Calculated properties

1. tetragonal PtSn<sub>4</sub> [P4/nbm, tetragonal], (100) surface plane, t<sub>film</sub> = 9.7 Å: GGA-PBEsol density of states within about 0.2 eV of the Fermi level 0.454 states/eV per atom